| crystal | case | theory | remark | result |
|---|---|---|---|---|
| amorphous indium gallium zinc oxide with an atomic ratio of In:Ga:Zn = 3:2:1 | In atom (bonded to 6 O; 3.02 Å from the defect) at interstitial H (charge -1; as a hydroxyl; nearest metals Ga at 2.3 Å, In at 2.5 Å, Ga at 2.5 Å, In at 2.6 Å and In at 2.9 Å) | HSE06 on r2SCAN geometries | such values missed their lab check, which had only other elements; a learned potential made the glass; metals trap two of the electrons, and in HSE06 such forms are almost never as stable as charge +1; includes a lasting rearrangement of the glass; the sign means little, as η is near 1 | C_Q (e²qQ/h) of ¹¹⁵In 117 MHz |
| In-Ga-O in the amorphous phase (In:Ga at. ratio 2:1) | In atom (bonded to 6 O at 2.04 to 2.38 Å), melt-quench model no. 8, without defects | DFT-r2SCAN | such values missed their lab check, which had only other elements; a learned potential made the glass; the sign means little, as η is near 1 | C_Q (e²qQ/h) of ¹¹⁵In -225 MHz; quadrupolar asymmetry 0.97 |
| amorphous indium gallium zinc oxide with an atomic ratio of In:Ga:Zn = 2:1:3 | In atom (bonded to 6 O; 3.54 Å from the defect) at an O vacancy (charge +2; the missing O was bonded to 3 In and 1 Zn; nearest metals Zn at 2.1 Å, In at 2.2 Å, In at 2.4 Å, In at 2.6 Å and In at 3.5 Å) | LAK on r2SCAN geometries | such values missed their lab check, which had only other elements; a learned potential made the glass; includes a lasting rearrangement of the glass | C_Q (e²qQ/h) of ¹¹⁵In -214 MHz |
| amorphous In-Ga oxide (In:Ga = 1:2) | In atom (bonded to 5 O; 3.19 Å from the defect) at interstitial H (charge +1; as a hydroxyl; nearest metals Ga at 2.5 Å, In at 2.6 Å, Ga at 2.7 Å, Ga at 2.8 Å and In at 3.2 Å) | DFT-r2SCAN | such values missed their lab check, which had only other elements; a learned potential made the glass | C_Q (e²qQ/h) of ¹¹⁵In 210 MHz; quadrupolar asymmetry 0.75 |